| compound | symmetry | system | functional | remark | result |
|---|---|---|---|---|---|
| orthorhombic CGeSi3 | #44 | - | SOGGA | - | DOS near E_F (about ±0.4 eV) 0.093 states/eV per atom |
| cubic Sc6Mg2C | #225 | N_C, substitution level 1/4 | TM | - | DOS near E_F (about ±0.4 eV) 1.066 states/eV per atom |
| tetragonal Y8Ge5Te | #82 | Y_Ge[0] (site 1 of 2), 28-atom supercell | rev-vdW-DF2 | - | DOS near E_F (about ±0.4 eV) 0.804 states/eV per atom |
| tetragonal Ga2AuPd2 | #127 | - | DFT-PBEsol | - | DOS near E_F (about ±0.4 eV) 0.305 states/eV per atom |
| trigonal Ga3Co2Ti3 | #157 | V_Ga[0], 24-atom supercell | DFT (LDA) | - | DOS near E_F (about ±0.4 eV) 0.673 states/eV per atom |
| In3Ga3N4As2 | Cm | neutral Ga-on-In antisite (next to 1 N), 36-atom cell | r2SCAN+D4 | - | DOS near E_F (about ±0.4 eV) 0.062 states/eV per atom |
| tetragonal Co3Ti2Y | #123 | - | SOGGA | - | DOS near E_F (about ±0.4 eV) 0.855 states/eV per atom |
| Ti2MnIr2CoAl2 | P-4m2 | Zn substituting for Mn, 1 in 4 | BEEF-vdW | doubtful | DOS near E_F (about ±0.4 eV) 0.429 states/eV per atom; spin polarization ratio near the Fermi energy 58.94 %; net magnetic moment of the simulation cell (spin only) 1.102 Bohr magnetons; maximum local spin moment 1.814 Bohr magnetons |
| monoclinic Co3SiGe3 | #8 | - | DFT (LDA) | - | DOS near E_F (about ±0.4 eV) 0.824 states/eV per atom |
| tetragonal GaCuCa4 | #97 | - | DFT-PBEsol | - | DOS near E_F (about ±0.4 eV) 0.899 states/eV per atom |
| monoclinic Au8Pd3 | #12 | - | DFT-PBEsol | - | DOS near E_F (about ±0.4 eV) 0.332 states/eV per atom |
| orthorhombic Zn3Cu2PdScHf2 | #38 | - | DFT-PBEsol | - | DOS near E_F (about ±0.4 eV) 0.739 states/eV per atom; enthalpy of mixing ΔH_mix from the P-62m end members Hf3PdCu2Zn3 and Sc3PdCu2Zn3 5.175 meV/atom |
| tetragonal Zn7NiY2 | #115 | - | DFT (LDA) | - | DOS near E_F (about ±0.4 eV) 0.603 states/eV per atom |
| Ti4CrN5 | R-3m | O substituting for N (site 3 of 3), 20% O | r2SCAN+rVV10 | - | DOS near E_F (about ±0.4 eV) 0.371 states/eV per atom; spin polarization ratio near the Fermi energy 1.22 %; net magnetic moment of the simulation cell (spin only) 2.964 Bohr magnetons; maximum local spin moment 2.731 Bohr magnetons |
| tetragonal LaN2 | #139 | C_N, C doping level: 2.5% | DFT-PBEsol | - | DOS near E_F (about ±0.4 eV) 0.558 states/eV per atom |
| orthorhombic Ni5Pt6P | #71 | Pd_Ni (site 3 of 3), Pd doping level: 6.67% | DFT (r2SCAN) | - | DOS near E_F (about ±0.4 eV) 0.872 states/eV per atom; spin polarization ratio near the Fermi energy -57.49 %; net magnetic moment of the simulation cell (spin only) 16.11 Bohr magnetons; maximum local spin moment 1.089 Bohr magnetons |
| trigonal CuCo | #156 | Fe_Co (site 4 of 4), Fe doping level: 25% | HISS | doubtful: the run may have ended in a false, metastable or unconverged electronic or spin state | DOS near E_F (about ±0.4 eV) 0.300 states/eV per atom; spin polarization ratio near the Fermi energy -33.01 %; net magnetic moment of the simulation cell (spin only) 8.77 Bohr magnetons; maximum local spin moment 3.253 Bohr magnetons |
| Mg5Zn | R32 | neutral Mg-on-Zn antisite, 48-atom cell | hybrid DFT (HSE06) | doubtful | DOS near E_F (about ±0.4 eV) 0.283 states/eV per atom |
| orthorhombic Ga3Zn4Sr2Ge | #21 | Ge_Ga[0] (4-fold site), 30-atom supercell | DFT-PBEsol | - | DOS near E_F (about ±0.4 eV) 0.338 states/eV per atom |
| monoclinic Al12Nb3Ta | #10 | Ta_Al[0] (site 3 of 6), 32-atom supercell | hybrid DFT (HSE06) | - | DOS near E_F (about ±0.4 eV) 0.206 states/eV per atom |
| tetragonal Pd3MoHf4 | #123 | - | DFT-PBEsol | - | DOS near E_F (about ±0.4 eV) 0.849 states/eV per atom |
| tetragonal Zn2PdZr2 | #127 | Zr_Zn[0], 30-atom supercell | GAM | - | DOS near E_F (about ±0.4 eV) 0.748 states/eV per atom |
| Cr3GeC | Cmcm | Si substituting for Ge, 1 in 6 | DFT (LDA) | - | DOS near E_F (about ±0.4 eV) 1.020 states/eV per atom; spin polarization ratio near the Fermi energy 4.45 %; maximum local spin moment 0.876 Bohr magnetons |
| rhombohedral Mo7W | #166 | V_Mo[0] (site 2 of 3), 32-atom supercell | hybrid DFT (HSE06) | doubtful | DOS near E_F (about ±0.4 eV) 0.449 states/eV per atom |
| tetragonal Pd9TaSb2 | #123 | - | r2SCAN+SOC | - | DOS near E_F (about ±0.4 eV) 0.485 states/eV per atom |
| Ag8Ga | I4/mmm | neutral Ga-on-Ag antisite (next to 10 Ag and 2 Ga), 27-atom cell | DFT (r2SCAN) | - | DOS near E_F (about ±0.4 eV) 0.267 states/eV per atom |
| tetragonal Pt7ScCa2P3 | #119 | - | hybrid DFT (HSE06) | - | DOS near E_F (about ±0.4 eV) 0.251 states/eV per atom |
| rhombohedral Ta3ZrC4 | #166 | - | LAK | - | DOS near E_F (about ±0.4 eV) 0.273 states/eV per atom |
| hexagonal GaIr3Y2 | #194 | Zn_Ga, substitution level 1/6 | r2SCAN+SOC | - | DOS near E_F (about ±0.4 eV) 0.666 states/eV per atom |
| cubic Al3Co3Si4 | #229 | Zn_Al, substitution level 1/12 | optB86b-vdW | - | DOS near E_F (about ±0.4 eV) 0.292 states/eV per atom |
| orthorhombic Li6Co4Ti5Hf | #38 | - | DFT (r2SCAN) | - | DOS near E_F (about ±0.4 eV) 0.701 states/eV per atom; enthalpy of mixing ΔH_mix from the P-62m end members Hf3Co2Li3 and Ti3Co2Li3 7.285 meV/atom |
| VSn3S4Te4 | P3m1 | Sb substituting for S (site 4 of 4), 1 in 12 | rVV10 | doubtful: the cells may differ in a second way, such as a distortion that only some of them made, so their differences needn't come from the stated change | DOS near E_F (about ±0.4 eV) 0.638 states/eV per atom; spin polarization ratio near the Fermi energy 20.48 %; net magnetic moment of the simulation cell (spin only) 3.696 Bohr magnetons; maximum local spin moment 1.389 Bohr magnetons |